Within PBE, FeRb$_4$SbCl$_{12}$ (P4/mmm) ((001) in-plane biaxial strain of -2%) is found to have a lattice parameter along the a axis of 7.116 angstrom, a unit cell dimension c of 10.86 angstrom, a theoretical density of 2.854 g/cm³, a ⟨d$_{NN}$⟩ of 2.632 angstrom, a shortest center-to-vertex distance in the Cl coordination polyhedron of 2.401 angstrom and a largest Cl–ligand distance in the first coordination shell of 2.441 angstrom.

SnGe2Si2 (Cm) (-2% biaxial strain in the (100) plane) was studied in PBEsol, where its lattice parameter along the a axis equals 13.46 angstrom, its length of lattice vector b equals 3.982 angstrom, its unit cell dimension c equals 9.760 angstrom, its theoretical density equals 4.611 g/cm³, its ⟨d$_{NN}$⟩ equals 2.411 angstrom and its shortest center-to-vertex distance in the Ge coordination polyhedron equals 2.393 angstrom.

MoFeNi2P2 (Amm2) (-1% biaxial strain in the (001) plane) was studied in PBEsol, where its lattice parameter along the a axis equals 7.166 angstrom, its length of lattice vector b equals 9.811 angstrom, its unit cell dimension c equals 5.773 angstrom, its theoretical density equals 8.129 g/cm³, its ⟨d$_{NN}$⟩ equals 2.238 angstrom and its shortest center-to-vertex distance in the Fe coordination polyhedron equals 2.284 angstrom.

Co$_6$MoNb (P$\bar{6}$m2) (under 2.5 GPa pressure) was studied in PBEsol, where its lattice parameter along the a axis equals 5.049 angstrom, its unit cell dimension c equals 4.043 angstrom, its theoretical density equals 10.09 g/cm³, its ⟨d$_{NN}$⟩ equals 2.444 angstrom and its average of the 12 shortest interatomic distances from the Nb site equals 2.532 angstrom.